Relaxed structures from a DFT study of amorphous Ti72Al18O10; melt-quenched

They can include metastable forms, forms that only their symmetry keeps from distorting, and reference structures, such as a clean host or a free molecule. Many lattices were held, and may come from another functional. Learned potentials proposed many of the starting structures, and made any amorphous part.

A cell of the glass (25 Al, 14 O and 101 Ti atoms), relaxed in PBEsol with its volume free:
140
Lattice="12.9129 0 0 0 12.9129 0 0 0 12.9129" pbc="T T T"
O 4.961 11.012 0.014
Al 5.837 5.003 0.106
Ti 8.813 11.123 0.202
Ti 8.283 1.423 0.309
Ti 3.155 11.906 0.334
Ti 6.102 12.618 0.332
Ti 3.103 8.595 0.423
Ti 8.475 4.293 0.515
Al 11.306 4.795 0.643
Ti 11.335 8.934 0.613
Ti 1.707 1.6 0.791
Ti 3.656 3.428 0.826
Ti 0.874 10.411 0.816
Al 11.284 11.835 0.841
Ti 1.109 4.52 0.908
Al 5.502 7.559 0.896
Ti 9.721 6.978 1.121
O 1.28 12.445 1.119
Ti 10.75 2.032 1.161
O 7.958 12.584 1.237
Ti 6.172 2.907 1.781
Ti 7.835 8.851 1.768
Ti 5.246 10.113 1.836
Ti 4.267 0.837 2.055
Ti 7.379 6.205 2.217
Ti 2.211 7.101 2.244
Al 12.386 6.525 2.34
Ti 12.652 0.616 2.417
Al 4.455 5.278 2.475
Al 10.077 10.338 2.519
O 5.709 12.255 2.455
Ti 9.436 0.147 2.601
Ti 12.426 3.49 2.765
Ti 7.48 11.296 2.817
Ti 8.62 2.796 2.954
Al 2.65 9.592 3.013
Ti 2.024 12.288 3.03
Ti 9.953 5.177 3.051
Ti 12.672 9.205 3.064
Ti 2.153 2.334 3.253
Ti 4.862 7.723 3.429
Ti 1.644 4.915 3.504
O 8.515 9.553 3.532
Ti 10.199 7.916 3.728
O 6.726 2.775 3.77
Ti 6.434 0.746 3.851
Ti 4.633 11.301 3.931
Ti 10.843 1.86 4.194
Ti 4.627 2.983 4.199
Ti 6.509 4.772 4.198
Ti 11.565 11.77 4.357
Ti 6.836 9.111 4.587
Ti 1.307 7.68 4.685
Al 8.178 6.601 4.805
Ti 11.91 5.901 4.931
Ti 0.528 0.666 5.028
Ti 3.275 0.703 5.01
Ti 3.582 5.712 5.019
Ti 0.164 3.256 5.24
Ti 9.391 10.255 5.246
Ti 1.269 10.328 5.255
Al 9.575 4.046 5.41
Ti 3.673 8.785 5.53
Ti 8.951 0.115 5.616
Ti 7.279 2.633 5.734
O 6.915 0.669 5.876
Ti 6.401 11.647 5.865
Ti 11.834 8.894 5.97
Al 5.765 6.86 6.088
Ti 2.773 3.176 6.239
Al 1.21 5.47 6.385
Al 3.678 11.405 6.435
Ti 10.088 6.528 6.63
Ti 5.198 4.277 6.667
Al 11.306 1.258 6.773
Ti 5.035 1.389 6.752
Ti 8.103 8.223 7.026
Ti 11.071 11.383 7.078
Ti 11.662 4.189 7.17
Ti 7.78 5.174 7.191
Ti 5.598 9.392 7.165
Ti 0.851 12.026 7.164
Ti 1.767 8.103 7.39
Al 0.754 1.933 7.596
Ti 8.154 10.846 7.759
Ti 9.156 2.889 7.878
Ti 3.419 5.786 7.904
Ti 7.173 0.513 7.991
Al 12.403 6.796 8.025
Ti 3.015 0.471 8.114
Ti 10.329 8.681 8.469
Ti 2.562 10.447 8.547
Ti 9.577 0.281 8.558
Ti 12.763 9.683 8.567
Ti 5.365 11.459 8.735
Al 6.352 3.123 8.839
Ti 0.931 4.324 8.859
Ti 6.02 6.284 8.885
Ti 3.53 2.973 8.988
Al 4.019 8.276 8.955
Ti 10.593 5.067 9.232
Al 8.609 6.875 9.309
Ti 11.397 2.27 9.493
Ti 6.762 9.035 9.518
Ti 12.734 12.259 9.52
O 2.754 4.867 9.617
O 9.563 3.381 9.77
Al 10.098 11.014 9.78
Ti 5.279 0.79 10.097
Ti 1.369 1.666 10.115
Ti 2.059 6.764 10.29
Ti 8.366 1.769 10.378
Ti 7.932 4.574 10.449
O 6.028 10.731 10.507
Al 2.588 12.239 10.488
Ti 4.577 4.834 10.585
Al 12.068 7.867 10.586
Ti 7.636 11.985 10.594
O 12.456 1.026 10.76
Ti 1.401 9.566 10.939
Ti 4.18 10.213 11.086
Al 12.6 5.2 11.153
O 7.543 8.578 11.214
Al 4.79 7.464 11.286
Ti 10.604 0.358 11.442
Ti 2.112 3.947 11.421
Ti 9.382 8.98 11.427
O 6.883 0.734 11.544
Ti 10.045 6.254 11.551
Ti 11.897 10.457 11.556
Ti 10.174 3.351 11.671
Ti 3.53 1.533 11.824
Ti 6.064 2.618 11.87
Ti 12.626 2.601 12.097
Ti 7.497 6.844 12.066
Ti 0.409 12.727 12.181
Ti 6.521 9.78 12.339
O 2.56 10.163 12.412
Al 3.205 5.982 12.819
Ti 0.646 7.296 12.814

A cell of the glass (25 Al, 14 O and 101 Ti atoms), relaxed in PBEsol with its volume free:
140
Lattice="12.9128 0 0 0 12.9128 0 0 0 12.9128" pbc="T T T"
Ti 12.02 5.87 0.192
Al 4.045 9.809 0.285
Ti 8.426 2.388 0.669
Ti 5.454 2.801 0.789
Ti 3.529 7.305 0.849
Ti 6.533 10.824 0.815
Ti 4.624 12.542 0.838
Ti 12.684 11.582 0.923
Ti 2.974 1.906 0.974
Ti 6.312 7.981 0.969
Ti 9.565 7.252 1.061
Ti 8.8 12.548 1.268
Ti 11.69 8.938 1.445
Ti 7.34 4.849 1.486
Ti 9.962 4.539 1.598
Ti 1.657 9.521 1.579
Ti 3.307 4.471 1.725
O 5.324 4.634 1.658
Ti 0.461 3.813 1.757
Ti 8.546 9.835 2.027
Ti 2.208 12.369 1.965
O 6.975 2.862 2.128
Ti 6.696 0.866 2.259
Ti 1.387 6.319 2.338
O 0.004 7.646 2.273
Ti 10.437 1.329 2.428
Ti 0.166 1.081 2.522
O 3.342 6.286 2.693
Al 4.24 10.59 2.725
Ti 5.335 6.278 2.817
Ti 7.976 6.954 2.924
Ti 11.445 6.374 2.983
Ti 10.652 11.304 2.96
Ti 5.207 3.226 3.438
Al 6.18 8.828 3.492
O 1.546 9.34 3.537
Ti 0.272 11.062 3.498
Ti 4.269 0.382 3.605
Ti 2.262 2.79 3.582
Ti 8.347 2.979 3.551
Ti 11.428 3.577 3.632
Ti 3.257 8.104 3.627
Al 6.495 11.501 3.648
Ti 10.106 8.497 3.713
Ti 8.74 12.754 4.158
Ti 0.123 8.26 4.311
Ti 9.43 5.24 4.37
Ti 3.473 5.21 4.61
Al 1.691 0.248 4.727
Al 0.499 5.166 4.807
Al 6.702 5.159 4.78
Ti 2.472 10.57 4.75
Al 6.577 1.404 4.931
Ti 8.322 10.072 5.081
Ti 11.855 12.82 5.157
Al 10.04 1.831 5.283
Ti 0.13 2.362 5.398
Ti 7.898 7.443 5.435
Ti 4.989 10.073 5.49
O 3.35 8.768 5.566
Al 11.342 10.105 5.556
Ti 3.638 1.999 5.705
Ti 11.266 6.874 5.693
Ti 4.973 7.329 5.671
Ti 2.031 7.211 6.047
Ti 11.126 4.042 6.325
Ti 8.026 3.501 6.538
Ti 5.27 3.743 6.503
Ti 6.902 11.852 6.561
Al 3.686 12.252 6.645
Ti 0.831 11.288 6.746
Ti 9.587 11.882 6.742
Ti 2.014 3.826 6.773
O 9.749 2.516 7.187
Al 9.294 5.869 7.17
Al 6.779 9.027 7.21
Al 5.872 1.284 7.26
Ti 9.612 8.772 7.331
Ti 12.635 8.476 7.366
Ti 2.876 9.652 7.386
Ti 1.408 1.046 7.536
Ti 6.568 6.038 7.467
Ti 11.341 1.092 7.592
Al 3.784 5.688 7.55
Ti 12.825 5.81 7.84
Ti 11.616 11.188 8.132
Ti 8.533 1.14 8.193
Al 12.824 3.193 8.31
Ti 3.797 2.37 8.537
Ti 5.033 10.695 8.545
Al 2.012 7.487 8.688
Ti 4.736 7.933 8.767
Ti 10.157 3.533 8.904
Ti 8.01 10.729 8.983
O 2.568 0.947 9.23
Ti 6.548 2.868 9.234
Ti 2.484 11.862 9.22
Ti 10.58 6.509 9.318
Al 0.689 9.848 9.31
Ti 1.995 4.757 9.425
Ti 7.999 7.789 9.368
Ti 6.219 0.039 9.537
Al 8.115 5.068 9.508
Ti 5.434 5.446 9.853
Ti 10.455 9.484 9.873
Al 10.078 12.387 9.947
O 4.879 9.47 10.099
O 5.097 1.731 10.228
Ti 1.469 2.255 10.249
Ti 11.706 1.58 10.283
Ti 0.073 7.109 10.389
Ti 2.931 9.373 10.642
Ti 12.405 4.356 10.74
Ti 12.837 12.106 10.693
Ti 8.93 1.941 10.92
O 10.647 3.2 10.887
Al 3.239 6.66 10.957
Ti 3.558 0.679 11.096
O 11.331 6.101 11.179
Ti 4.15 3.277 11.285
Ti 5.283 11.115 11.259
Ti 5.459 8.12 11.46
Ti 7.949 12.099 11.619
Al 7.009 3.88 11.716
Ti 9.692 4.844 11.701
Ti 10.45 7.853 11.783
Al 7.921 9.278 11.792
Ti 12.588 9.678 11.828
Ti 6.24 1.163 11.955
O 2.319 2.143 12.009
Ti 7.64 6.53 12.023
Al 2.122 11.464 12.25
Ti 1.854 4.885 12.422
Ti 10.915 0.217 12.532
Ti 0.641 1.053 12.586
Al 1.256 7.647 12.611
Ti 10.139 10.602 12.641
O 0.047 4.061 12.693
Ti 5.149 5.586 12.713
Ti 11.279 2.861 12.866

A cell of the glass (25 Al, 14 O and 101 Ti atoms), relaxed in PBEsol with its volume free:
140
Lattice="12.9324 0 0 0 12.9324 0 0 0 12.9324" pbc="T T T"
Ti 0.345 8.057 0.049
Ti 5.725 2.327 0.08
Ti 8.276 12.155 0.122
Ti 8.402 2.248 0.324
Ti 2.623 12.63 0.402
Ti 11.139 9.988 0.452
Ti 5.355 12.59 0.54
Al 8.174 9.511 0.641
Ti 11.099 3.225 0.703
Ti 3.976 4.525 0.797
Ti 3.915 7.277 0.921
O 11.376 8.016 0.871
Ti 5.397 9.616 0.87
Ti 1.183 3.163 0.98
Ti 6.866 7.008 1.148
Ti 2.318 9.651 1.242
Ti 10.229 0.442 1.335
O 12.617 4.523 1.298
Ti 0 11.947 1.301
Ti 11.389 6.083 1.446
Al 6.87 4.172 1.635
Al 3.589 1.812 1.753
Ti 1.171 5.898 1.851
O 1.979 11.546 2.045
Ti 9.754 8.012 2.222
Ti 6.78 1.475 2.523
Ti 6.948 11.465 2.549
Ti 9.088 5.326 2.574
Ti 12.585 8.471 2.567
Ti 9.559 10.933 2.552
O 5.515 12.793 2.573
Ti 12.39 1.521 2.687
O 10.984 9.633 2.663
Ti 3.927 11.474 2.68
Ti 9.719 2.693 2.92
O 8.088 7.037 2.886
Ti 4.68 8.59 3.12
Al 3.56 5.854 3.218
O 0.021 12.609 3.233
Ti 4.939 3.439 3.343
Ti 12.283 4.039 3.28
Ti 7.444 8.912 3.288
Ti 2.107 8.091 3.46
Ti 1.943 0.337 3.614
Ti 6.291 6.203 3.632
Ti 0.839 10.749 3.563
Ti 2.12 3.225 3.683
Al 8.896 0.304 4.005
Ti 4.588 0.782 4.119
Ti 11.535 6.631 4.127
Ti 7.471 3.762 4.248
Ti 1.217 5.739 4.63
Ti 11.464 12.334 4.556
Ti 10.57 9.239 4.65
Ti 8.826 6.932 4.831
Al 3.031 10.105 4.949
Al 5.655 10.424 4.893
O 12.282 10.519 4.945
Al 9.927 4.529 4.999
Al 8.347 10.745 5.043
Ti 10.882 2.132 5.418
Ti 0.403 2.262 5.526
Al 3.895 4.608 5.477
Ti 0.443 8.853 5.516
Ti 3.566 7.342 5.653
Al 6.719 12.842 5.763
Ti 2.934 1.85 6.039
Ti 5.664 2.432 6.023
Ti 7.277 8.423 5.999
Ti 8.408 2.1 6.132
Ti 12.242 4.818 6.299
Ti 6.311 5.62 6.333
Ti 1.337 11.885 6.298
Ti 4.12 12.134 6.5
Ti 11.077 7.378 6.681
Ti 11.656 10.663 6.894
Ti 9.29 12.478 6.858
Ti 11.939 0.395 7.14
Ti 1.818 4.209 7.093
Al 1.054 6.787 7.097
O 0.695 10.115 7.245
Ti 6.417 10.723 7.52
Al 5.36 7.979 7.561
Ti 2.643 9.466 7.569
Ti 9.283 9.699 7.595
Al 8.544 6.698 7.68
Ti 9.874 4.225 7.769
Ti 4.66 4.1 8
O 4.286 10.74 7.99
Al 7.262 3.649 8.073
Ti 1.468 0.816 8.231
Ti 7.046 0.942 8.328
Al 4.384 1.205 8.286
Ti 12.49 3.048 8.265
Ti 12.737 8.623 8.389
Ti 3.38 6.717 8.475
Ti 9.686 1.68 8.596
O 2.907 4.677 8.769
Ti 11.539 5.65 8.893
Ti 0.507 11.305 8.988
Al 10.66 11.822 9.138
Ti 7.474 8.759 9.282
Ti 3.023 11.641 9.311
Ti 6.236 5.952 9.353
Ti 2.632 2.751 9.464
Al 10.138 7.99 9.46
O 6.476 10.537 9.529
Ti 8.047 11.736 9.534
Ti 1.179 5.394 9.564
Ti 4.751 9.548 9.576
Al 12.101 0.994 9.903
Ti 5.516 2.822 10.218
Al 8.919 5.738 10.203
Ti 2.029 8.598 10.3
O 2.8 6.687 10.423
Ti 11.836 9.723 10.533
Ti 8.191 3.136 10.64
Ti 10.771 3.504 10.645
Ti 3.848 4.887 10.645
Al 12.572 7.241 10.682
Ti 4.318 0.238 10.899
Ti 1.53 0.326 11.004
Ti 0.611 3.143 11.033
Ti 9.331 10.143 11.148
Al 6.978 0.707 11.205
Ti 9.706 0.91 11.331
Ti 4.604 7.46 11.27
Ti 6.473 10.627 11.547
Ti 7.417 7.688 11.626
Ti 11.361 12.012 11.781
Ti 3.673 10.404 11.875
Al 0.929 10.7 11.909
Ti 3.214 2.386 12.044
O 4.809 3.787 11.953
Ti 6.443 5.054 11.961
Ti 12.496 5.159 12.241
Ti 2.059 6.038 12.198
Ti 10.306 7.552 12.155
Al 12.585 1.222 12.77
Al 9.151 5.046 12.777
